Simulation summary

Crystal & Space group & Theory & Formation energy per atom [eV/atom] \\
\hline
ScTc4Ge2 & Pnnm, No. 58 & DFT-PBEsol & -0.38 \\
Pt4CuAl & Cm, No. 8 & DFT-r2SCAN & -0.51 \\